Cu<sub>2</sub>GePdS<sub>4</sub> (space group I-42m) by r2SCAN meta-GGA → partial DOS of Cu 3d states at E<sub>F</sub> per eV and Cu atom 0.38, partial DOS of Pd 4d states at E<sub>F</sub> per eV and Pd atom 1.21, partial DOS of Ge 4s states at E<sub>F</sub> per eV and Ge atom 0.019, partial DOS of Ge 4p states at E<sub>F</sub> per eV and Ge atom 0.047, partial DOS of S 3p states at E<sub>F</sub> per eV and S atom 0.51